Calculated properties

crystal  space group  system  theory  result
TaVIr6Al4  I4/mmm, #139  under uniaxial strain of -1.2% in the [001] direction  DFT-PBEsol  strain averaged over the two transverse directions 0.402 %
Ta3NbAs4O4  P1, #1  -  HSE03  calculated VBM–CBM gap 0.00 eV